When Ni diffusion along the Σ9 (114)[1-10] symmetric tilt grain boundary in bcc W is calculated with RPBE (remark: the same calculation in r2SCAN missed its lab check), the energy of the substitutional Ni above the most stable state of Ni there is 0.00 eV, the energy of the pair of substitutional Ni and a vacancy on W sites above the most stable state of Ni there is 1.68 eV and the energy of the Ni interstitial or interstitialcy above the most stable state of Ni there is 0.01 eV.